Ag₂Cr₃Se₅STe [P31m] by r²SCAN (remark: doubtful: it includes the strain energy of another functional's geometry) → ΔE_mix vs. P-62m Ag₂Cr₃S₆Te and P-62m Ag₂Cr₃Se₆Te 19.63 meV per atom